Within HSE06 on r²SCAN geometries, an O atom (bonded to 3 In; 3.92 Å from the defect) at an O vacancy (charge 0; the missing O was bonded to 4 In; nearest metals In at 2.0 Å, In at 2.2 Å, In at 2.5 Å, In at 2.5 Å and In at 3.4 Å) in non-crystalline In2O3 (remark: such values missed their lab check; a learned potential made the glass; it may ionize in a larger cell) is found to have a quadrupole coupling C_Q of ¹⁷O of 5.42 MHz.
Mn at the Σ9 (114)[1-10] symmetric tilt grain boundary in fcc Rh (Rh-site substitution, solute areal density 0.82 nm⁻²) was studied in r²SCAN + Landauer transport (remark: this method missed its lab check on pure metals' clean boundaries; what a magnetic solute adds depends strongly on the functional; may not be converged), where its specific resistance added to the clean boundary's equals 0.042 fΩ m², its specific resistance equals 0.451 fΩ m², its mean electron reflection probability equals 51.7 % and its Landauer conductance per area equals 1.146 ×10¹⁵ S/m².
[BiBr(H2O)7]²⁺(aq) (DD-8 geometry, singlet) was studied in ωB97M-V/SMD//B3LYP-D4 with no outer waters, where its Wiberg bond order from Bi to Br equals 0.64, its lowest Wiberg bond order from Bi to water equals 0.15 and its highest Wiberg bond order from Bi to water equals 0.24.
Within RPBE//rev-vdW-DF2, the reaction Ni(CH3N(CH3)CH2CHN(CH3)CH3)Cl2* → NiCl2* + CH3N(CH3)CH2CHN(CH3)CH3* on Ni-terminated δ-Ni2Si(100) (axes b < a < c) (remark: the top lies below the separated reactants or products) is found to have an activation barrier from the adsorbed reactant of -0.08 eV.
AlCl2F(ads) → AlCl2(ads) + F(ads) on Al-terminated NiAl(100) was studied in optB88-vdW//rev-vdW-DF2 (remark: this method puts whole depositions too far uphill), where its reaction energy (each species adsorbed separately) equals 0.14 eV.
Within harmonic transition-state theory on rev-vdW-DF2, the elementary step Si2H6* → SiH3SiH2* + H* on the Si termination of NbSi2(10-12) at 6.5 nm⁻² Br precoverage (slab area 1.53 × 10⁻¹⁴ cm² per cell) (remark: this method missed its lab check on clean surfaces' barriers; the surface itself rearranges; the layer rearranges into a higher form than its reference, and a lower one may exist; an adsorbed state may be short-lived; the saddle has no imaginary mode on a rigid slab; DFT didn't follow the whole path) is found to have a log10 of the backward rate constant in s⁻¹ (300 °C, per site at unit coverages) of 4.1.
Br_Se-substituted γ-InSe (R3m) at an Br fraction of 3.12% on the Se site, 5.3×10²⁰ cm⁻³ (bulk layered host, neutral dopant superlattice, site next to 3 In on the +z side of its layer, pristine r2SCAN+rVV10 lattice constants, dopant site symmetry 3m, without spin-orbit coupling) was studied in LAK on r²SCAN+rVV10 geometries (remark: the same calculation in HSE06 missed its lab check; another form is close in energy, and other methods may prefer it), where its calculated change in the band gap on doping (between the host-like band edges) equals -0.019 eV.
Within r²SCAN, a Si dangling bond (backed by two Si and one Ge, a centre of the Pb family) near the interface of SiO2/Si0.5Ge0.5(001) strained to Si (0.9 Å into the Si0.5Ge0.5 from interface 1, total charge 0, reaction: Si-H + H′2 → Si-H′ + HH′) (remark: one path at one site in one model; the products have a lower arrangement; the same calculation in HSE06 missed its lab check) is found to have an energy of the final state relative to the neutral passivated site alone and H2 in the gas of 0.16 eV.
Within HSE06 on r²SCAN geometries, an O atom (bonded to 2 In and 1 Zn; 3.09 Å from the defect) at an O vacancy holding one H (charge -1; as H on metal; the missing O was bonded to 1 In, 1 Ga and 1 Zn; nearest metals Zn at 1.5 Å, In at 2.1 Å, Ga at 2.5 Å, Zn at 3.3 Å and Zn at 3.4 Å) in amorphous 5:1:3 indium-gallium-zinc oxide (remark: such values missed their lab check; a learned potential made the glass; it may ionize in a larger cell; metals trap two of the electrons, and in HSE06 such forms are almost never as stable as charge +1) is found to have a quadrupole coupling C_Q of ¹⁷O of 4.40 MHz.
a rearranged form of fluorinated α-Al2O3(1-102), with terminal F and bridging F, after replacing 2.5 O per nm² by 2 F each (periodic surface cell, 1.22 nm² in area) was studied in r²SCAN+rVV10 (remark: a rebuilt layer, which a real surface needn't reach), where its highest occupied level of the slab's upper half (relative to vacuum) equals -9.19 eV and its lowest unoccupied level of the slab's upper half (relative to vacuum) equals -2.76 eV.
the third transition state (TS3) in the aqueous H2O2 oxidation of the In-P bond of the In(OH)2(H2O)-PH2 cluster model of InP (1 further explicit water, etchant at 1 mol/L, multistep oxidation; at this point: 2 H transfers) was studied in B3LYP-D4/C-PCM, where its In-P distance (bond to the leaving group) equals 2.587 Å and its magnitude of the imaginary frequency equals 813 cm-1.
An O atom (bonded to 4 Zn; 3.37 Å from the defect) at an O vacancy holding two H (charge 0; as two H on metals; the missing O was bonded to 3 In and 1 Zn; nearest metals In at 2.0 Å, In at 2.1 Å, Zn at 2.5 Å, In at 2.6 Å and Zn at 3.2 Å) in amorphous 2:1:3 indium-gallium-zinc oxide was studied in LAK on r²SCAN geometries (remark: such values missed their lab check; a learned potential made the glass; the sign means little, as η is near 1), where its quadrupole coupling C_Q of ¹⁷O equals 1.79 MHz.
A Zn atom (neighbours O at 1.96, 2.00 and 2.03 Å; H at 1.57 Å; nearest metal Zn at 2.72 Å; 1.57 Å from the defect) at an O vacancy with one H 2.3 Å away (charge +1; as H on metal; the missing O was bonded to 1 In, 1 Ga and 2 Zn; the metals nearest to the vacant site are Ga at 2.0 Å, Zn at 2.2 Å, Zn at 2.4 Å, In at 3.0 Å and Ga at 3.1 Å) in non-crystalline InGaZnO4 was studied in r²SCAN (remark: not checked against measurements; a learned potential made the glass; without the cell's charged background, about 0.2 eV higher per unit of positive charge; with the core hole its sign may differ), where its initial-state Zn 1s binding-energy shift (relative to its element's mean in the defect-free film) equals 0.47 eV and its initial-state Zn 1s binding-energy shift (relative to the same atom without the defect) equals 0.02 eV.
polar orthorhombic (Pca21) Hf0.75Zr0.25O2 with Ca on 3.12% of the cation sites and compensating vacancies on 1.56% of the O sites (zero stress, single Hf23Zr8CaO63 SQS cell, homogeneous polarization switching with polar and spacer layers interchanged) was studied in r²SCAN (remark: not checked against measurements), where its energy of the reversed state relative to the start, with the dopants left in place equals 17.3 meV per formula unit and its spontaneous polarization (half the charge switched along c) equals 47.7 μC/cm².
N on O's site next to Si on Hf's site in HfZrO4 (Pc) (polar orthorhombic phase, Hf and Zr in alternate (001) planes, charge +2, at a 4-fold site of O, C1 symmetry, atom: the defect's Si, with 3 O and 1 N as neighbours) was studied in r²SCAN, where its single-atom (Einstein) wavenumber (stiffest axis, with all other atoms held) equals 665 cm-1, its single-atom (Einstein) wavenumber (middle axis, with all other atoms held) equals 584 cm-1 and its single-atom (Einstein) wavenumber (softest axis, with all other atoms held) equals 524 cm-1.
A C atom (in C4H13N2Si; bonded to 3 H and N; one of 4 alike) of the adsorbed product of the step N-H* + SiH(NMe2)3 → N-SiH(NMe2)2* + HNMe2 on fully NH-covered TiN(111), with NH on the N sites that continue the bulk lattice (surface concentration Γ = 1.08 nm⁻²) was studied in r²SCAN on r²SCAN+rVV10 geometries (remark: an idealized termination; the product may have lower forms), where its Bader charge of C (ground state) equals 0.39 e and its range of the initial-state C 1s shifts over the like atoms (highest less lowest) equals 0.13 eV.
Within LAK on r²SCAN geometries, a Zn atom (bonded to 4 O; 2.86 Å from the defect) at interstitial H (charge +1; as a hydroxyl; nearest metals Ga at 2.2 Å, Ga at 2.4 Å, Zn at 2.5 Å, Zn at 2.7 Å and Zn at 2.9 Å) in amorphous gallium zinc oxide with an atomic Ga:Zn ratio of 1:2 (remark: such values missed their lab check; a learned potential made the glass) is found to have a quadrupole coupling C_Q of ⁶⁷Zn of -28.1 MHz.
Within r²SCAN-D4/SMD//B3LYP-D4, the aqueous cleavage of the Si-O bond of Si(OH)3-OSi(OH)3 (a cluster model of SiO2) by acid hydrolysis with H3O⁺ (6 further explicit waters, etchant at 1 mol/L, associative path) (remark: this method missed its lab check; a lower path may exist; probably too high, as the hydronium must stay beside the bond) is found to have a Gibbs energy barrier at 25 °C (largest rise from the reactants or any minimum reached first) of 68.9 kJ/mol and a log10 of the Eyring rate per bond in s⁻¹ (25 °C, 1 mol/L of etchant) of 0.7.
Within r²SCAN, bulk AlN (P63mc) in which lead occupies 2.78% of the aluminum positions (impurity density 1.3×10²¹ cm⁻³) (periodic dopants in charge state q = 0, undoped lattice parameters from r2SCAN, w/o SOC) (remark: not checked against measurements) is found to have a shift of the valence band edge on doping (aligned at the host's cores) of -0.005 eV, a spectral weight kept by the valence band edge of 85 %, a share of the valence band edge on Pb of 1.6 % and a spin splitting of the valence band edge (minority minus majority) of 0.062 eV.
(111) cleavage through a layer of substitutional S on Ir sites in Ir (iridium) (Fm-3m) (S coverage 3.91 atoms nm⁻² or 1 per 4 primitive 1×1 cells, no net cell charge, cleavage through a 2.22 Å interlayer gap) was studied in r²SCAN+rVV10 on r²SCAN geometries (remark: not checked against measurements), where its change in the rigid work of separation per S atom (from the pure crystal's) equals -1.73 eV, its peak traction (in rigid separation, estimated at r2SCAN's peak opening) equals 35.3 GPa and its relative change in the peak traction (from the pure crystal's, estimated at r2SCAN's peak opening) equals -21.7 %.
a 4-atom Co cluster on the bare m-WO3(001) surface (minimum-energy configuration found, non-reacted with the surface) was studied in HSE06+D3(BJ)//r²SCAN+rVV10 (remark: the same calculation in r2SCAN+rVV10 missed its lab check; may include a change of the surface itself; an atom lies within the surface; includes the cost of raising sunken adatoms to the surface; the heaped form may be barely stable, or a saddle), where its binding energy per atom against isolated adatoms (positive if bound) equals -0.91 eV.
Within harmonic transition-state theory on RPBE//rev-vdW-DF2, HCOOH* → HCOO* + H* on Mo(321) already carrying 5.4 × 10¹⁴ I adatoms/cm² (slab area 1.11 × 10⁻¹⁴ cm² per cell) (remark: the layer rearranges into a higher form than its reference, and a lower one may exist) is found to have a log10 of the backward rate constant in s⁻¹ (300 °C, per site at unit coverages) of 0.7.
An In atom (with a share of the trapped electrons; neighbours O at 2.10, 2.16, 2.21, 2.32 and 2.43 Å; nearest metal In at 2.93 Å; 2.58 Å from the defect) at interstitial H (charge -1; as a hydroxyl; nearest metals Ga at 2.5 Å, In at 2.6 Å, In at 2.6 Å, Ga at 2.6 Å and In at 3.1 Å) in amorphous 3:1:1 indium-gallium-zinc oxide was studied in r²SCAN (remark: such values missed their lab check, which had only other elements; a learned potential made the glass; metals trap two of the electrons, and in HSE06 such forms are almost never as stable as charge +1), where its quadrupole coupling C_Q of ¹¹⁵In equals 247 MHz and its field-gradient asymmetry η equals 0.51.
Within rev-vdW-DF2, the band of the antisymmetric N-C stretch of CH3 bonded to N (mixed with the rock of CH3 bonded to N; the lower in wavenumber of 2 such; one mode per cell) at the reacting site after the step Hf(NMe2)4 → Hf(NMe2)3* + NMe2* on Ru(0001) with hcp-site O at one-quarter-monolayer coverage in a (2×2) arrangement (computational cell 1.0 nm² in area) (remark: the product may have lower forms) is found to have a mean length of the stretching bonds of 1.479 Å.